Calculated properties

a-Si3N4 slab terminated by NH2 (4.3 nm⁻²) and NH (4.3 nm⁻²), reaction N-H* + TiCl4 → N-TiCl3* + HCl at a full inhibitor layer of acetic acid (bound by AcOH + NH2* → C2H3O2* + NH3; 4.3 per nm²), less one molecule per cell,, lateral cell area: 1.16 nm² by r2SCAN+rVV10 (remark: one patch of a glass that a learned potential made; the slab has a lower form) → TS bond length of the reacting Ti–N pair 1.96 Å, TS bond length of the reacting N–H pair 1.39 Å, TS bond length of the reacting Ti–Cl pair 3.40 Å, TS bond length of the reacting H–Cl pair 1.49 Å